ordered Hf₀.₅Zr₀.₅O₂ (Pc), pair made of F incorporated on the O sublattice and Ti incorporated on the Hf sublattice, polar orthorhombic phase, Hf and Zr in alternate (001) planes, charge +2, spin 1/2, on the O site with 1 Hf and 2 Zr at a mean 2.11 Å, about C1 symmetry, nucleus: O with 1 Ti at 2.10 Å, 1 Hf at 2.16 Å, 1 O at 2.22 Å and 1 Zr at 2.36 Å, with the most spin
functional: HSE06
principal ¹⁷O hyperfine value (smallest in size): 27.5 MHz
principal ¹⁷O hyperfine value (middle in size): 29.2 MHz
principal ¹⁷O hyperfine value (largest in size): -248 MHz
core-polarization part of the isotropic ¹⁷O hyperfine coupling: 80.1 MHz